Calculated properties

Within HSE06 on r²SCAN+rVV10 geometries, a freestanding (001)-oriented HfO2 thin film 3 cation layers thick, cut from the ferroelectric orthorhombic Pca2_1 phase (polar axis c, with 2 H2O taken up on each face and 1 × (H⁺ taken off on the positive face and H⁺ added on the negative face) per 26 Å² cell) (remark: not checked against measurements) is found to have a surface energy (mean of both faces, relative to the crystal and free H2O at 0 K) of -0.10 J/m2, an energy relative to the bulk monoclinic (P21/c) phase and free H2O at 0 K of 17.3 meV per cation, an energy of the crystal that it was cut from relative to the bulk monoclinic (P21/c) phase of 72.4 meV per cation and an energy change from the bare film (per cell, taking up H2O, negative if favorable) of -7.753 eV.
an unsupported (101) nanosheet comprising 5 cationic layers of t-Hf0.5Zr0.5O2 (P42/nmc) (indexed on a 3.6 × 3.6 × 5.2 Å cell, Hf and Zr in alternate planes, with 1 × (3 O replaced by 2 N) on each face per 45 Å² cell) was studied in LDA on r²SCAN+rVV10 geometries (remark: not checked against measurements; it may have no barrier to the lower form; only metastable), where its surface energy (mean of both faces, relative to the crystal and free NH3 and H2O at 0 K) equals 3.30 J/m2, its energy relative to the bulk monoclinic (P21/c) phase and free NH3 and H2O at 0 K equals 1013.2 meV per cation, its energy change from the bare film (per 3 O replaced by 2 N, taking up NH3 and giving off H2O, negative if favorable) equals 5.222 eV and its magnitude of the difference between its faces' vacuum levels equals 0.31 eV.